Calculated properties

Compound	Case	Functional	Remark	Electron binding energy of occupied level 6, numbered downward from the highest with degenerate levels taken together [eV]	Electron binding energy of occupied level 7, numbered downward from the highest with degenerate levels taken together [eV]
gaseous AsH2Br	name: bromoarsine	G0W0@ωB97X-D3(BJ)//ωB97X-D3(BJ)	not checked against measurements	20.4	24.4
gaseous BMe(AsH3)	name: (arsine)(methyl)boron	G0W0@ωB97X-D3(BJ)//ωB97X-D3(BJ)	not checked against measurements; a ground state's spin is unsure	20.5	23.4